Simulation summary

Crystal & Symmetry & System & Theory & Remark & Bulk modulus [GPa] & observed \\
\hline
Sc6GeTe3Se2 & #12 & lattice parameters set to Y6GeTe3Se2 values & r2SCAN & - & 33 & - \\
MoPd5Te & #123 & - & MACE-MPA-0 (machine-learned potential) & - & 114 & - \\
ordered Cs0.5Rb0.5HgSb0.5P0.5 & #164 & - & PET-OMat-S (machine-learned potential) & - & 22 & - \\
Mn3Co4Ga & #123 & - & MACE-MPA-0 (machine-learned potential) & - & 180 & - \\
B7N4P3 & #119 & - & PET-MAD-S 1.6 (machine-learned potential) & - & 248 & - \\
CsAgO & #139 & - & CAM-B3LYP & - & 24 & - \\
Sc4SnTe3 & #221 & - & GAM & - & 54 & - \\
Lu6Zn4CdSi & Cmmm & on the lattice of Sc6Zn4CdSi & PET-MAD-S 1.6 (machine-learned potential) & - & 99 & - \\
cubic caesium lead chloride & #221 & - & MACE-MPA-0 (machine-learned potential) & - & 21 & bulk modulus 20.5 GPa (cubic perovskite, 323 K, adiabatic, from single-crystal constants, pulse ultrasonic elastic constants) \\
CdSiBr6 & R-3 & - & WC & - & 32 & - \\
Hf4Ag3PdCu4 & #65 & - & PBEsol & - & 149 & - \\
Ta2GaGe & #194 & - & PET-OMat-S (machine-learned potential) & - & 141 & - \\
lanthanum(III) fluoride (LaF3) & #176 & - & PBEsol & - & 54 & LaF3 (tysonite, P-3c1): bulk modulus 104.9 GPa \\
InAl4P4N & #44 & - & GFN1-xTB (tight binding) & - & 72 & - \\
zinc aluminate (ZnAl2O4) & #111 & - & PBEsol & - & 119 & ZnAl2O4 (Fd-3m): bulk modulus 201.7 GPa \\
Cr2AuSe4 & #227 & - & PET-OMat-S (machine-learned potential) & - & 70 & - \\
IrGe2 & Fm-3m & - & MACE-MPA-0 (machine-learned potential) & - & 150 & - \\
ScTi2FeO6 & #146 & - & SevenNet-l3i5 (machine-learned potential) & - & 170 & - \\
cesium hydrogen fluoride (CsHF2) & #194 & - & HSE06 & - & 16 & - \\
CrGaF6 & #148 & - & MACE-MPA-0 (machine-learned potential) & - & 37 & - \\
Ti2CrZn & P4/mmm & - & MACE-MPA-0 (machine-learned potential) & - & 113 & - \\
Mn4P2O9 & #62 & - & PBEsol & - & 85 & - \\
TiCo4Pt & F-43m & - & r2SCAN+rVV10 & doubtful & 216 & - \\
Pd3Cu7 & #12 & - & PBEsol & - & 179 & - \\